| Formula | Symmetry | System | Theory | Remark | Result |
|---|---|---|---|---|---|
| aluminum nitride | - | nearest-neighbor Vac_N–Si_Al pair, spin state with total moment 1 μB for defect charge -1 and 0 μB for defect charge -2, metastable form of the defect at charge -1 | HSE06 | one charge is never the lowest (negative U) | ΔQ in the one-dimensional configuration coordinate diagram (-1/-2) 2.36 amu^½ Å; largest atomic displacement between the -1 and -2 charge states 0.34 Å |
| baddeleyite-type hafnia | - | nearest-neighbor H_i–Ti_Hf pair, spin state with total moment 0 μB for defect charge -1 and 1 μB for defect charge -2, metastable form of the defect at charge -2 | r2SCAN | one charge is never the lowest (negative U); the pair isn't bound at some charges | ΔQ in the one-dimensional configuration coordinate diagram (-1/-2) 2.13 amu^½ Å; largest atomic displacement between the -1 and -2 charge states 0.41 Å |
| alpha-Al2O3 | R-3c | Li on Al's site, net spin 1 μB at charge -1 and 0 μB at charge -2 | r2SCAN | less sure for a partly filled level | ΔQ in the one-dimensional configuration coordinate diagram (-1/-2) 0.59 amu^½ Å; largest atomic displacement between the -1 and -2 charge states 0.05 Å |
| 4H-SiC | P63mc | B on C's site next to a vacancy of Si, on the hexagonal site of Si and the quasi-cubic site of C, net spin 2 μB at charge -1 and 1 μB at charge -2 | DD-r2SCAN | the same atoms are lower as another defect | ΔQ in the one-dimensional configuration coordinate diagram (-1/-2) 0.85 amu^½ Å; largest atomic displacement between the -1 and -2 charge states 0.06 Å |
| carbon | Fd-3m | C_i, total spin moment of 1 μB in the +1 charge state and 0 μB in the 0 charge state | DD-r2SCAN | the spin is unsure; may be a broken-symmetry spin state | ΔQ in the one-dimensional configuration coordinate diagram (+1/0) 0.52 amu^½ Å; largest atomic displacement between the +1 and 0 charge states 0.05 Å |
| diamond cubic Si | Fd-3m | Au on Si's site next to Se on Si's site, net spin 1 μB at charge 0 and 0 μB at charge -1 | r2SCAN | - | ΔQ in the one-dimensional configuration coordinate diagram (0/-1) 2.14 amu^½ Å; largest atomic displacement between the 0 and -1 charge states 0.11 Å |
| hexagonal lanthana | - | Co_La, total spin moment of 5 μB in the +3 charge state and 6 μB in the +2 charge state | DD-r2SCAN | the same atoms are lower as another defect; may be a broken-symmetry spin state; the spin is unsure | ΔQ in the one-dimensional configuration coordinate diagram (+3/+2) 4.14 amu^½ Å; largest atomic displacement between the +3 and +2 charge states 0.36 Å |
| wurtzite GaN | P63mc | P on N's site next to Sc on Ga's site, net spin 1 μB at charge +1 and 0 μB at charge 0 | DD-r2SCAN | the pair isn't bound at some charges | ΔQ in the one-dimensional configuration coordinate diagram (+1/0) 1.61 amu^½ Å; largest atomic displacement between the +1 and 0 charge states 0.10 Å |
| HfZrO4 | Pc | Ta on Hf's site next to interstitial H, net spin 0 μB at charge +2 and 1 μB at charge +1 | DD-r2SCAN | one charge is never the lowest (negative U); the pair isn't bound at some charges | ΔQ in the one-dimensional configuration coordinate diagram (+2/+1) 1.66 amu^½ Å; largest atomic displacement between the +2 and +1 charge states 0.13 Å |
| monoclinic zirconium dioxide | P21/c | Tc_Zr, spin state with total moment 2 μB for defect charge -3 and 1 μB for defect charge -4, metastable form of the defect at charge -4 | DD-r2SCAN | one charge is never the lowest (negative U); the spin is unsure | ΔQ in the one-dimensional configuration coordinate diagram (-3/-4) 3.90 amu^½ Å; largest atomic displacement between the -3 and -4 charge states 0.28 Å |
| anatase titania | I41/amd | Mn_Ti, total spin moment of 3 μB in the 0 charge state and 4 μB in the -1 charge state | HSE06 | - | ΔQ in the one-dimensional configuration coordinate diagram (0/-1) 1.65 amu^½ Å; largest atomic displacement between the 0 and -1 charge states 0.15 Å |
| c-indium(III) oxide | - | nearest-neighbor H_i–N_O pair, spin state with total moment 1 μB for defect charge +1 and 0 μB for defect charge 0, metastable form of the defect at charge 0 | r2SCAN | one charge is never the lowest (negative U) | ΔQ in the one-dimensional configuration coordinate diagram (+1/0) 2.49 amu^½ Å; largest atomic displacement between the +1 and 0 charge states 0.20 Å |